DFT results

compound; method; h_Cu above the clean-surface top atomic plane [Å]; off-center displacement of Cu [Å]; Cu–Rh NN distance [Å]; AIM atomic charge q_Cu [e]; Δr_max (host atoms) [Å]
substitutional Cu atom in the topmost atomic layer of the stepped Rh(211) surface; rev-vdW-DF2; -0.02; 0.02; 2.59; 0.13; 0.03